DFT results

With AFQMC, we obtain for wurtzite zinc sulphide (P63mc) an atomization energy per atom of 3.229 eV/atom. Experiment gives ZnS (phase not stated) a cohesive energy of 3.16 eV per atom.

Calculations on Na2SrSiO4 (I-42m) with AFQMC yield an atomization energy per atom of 5.160 eV/atom.

Calculations on GaAlBAs3 (Imm2) with AFQMC yield an atomization energy per atom of 3.791 eV/atom.

With AFQMC, we obtain for CaPbCl4 (P4/mmm) an atomization energy per atom of 3.807 eV/atom.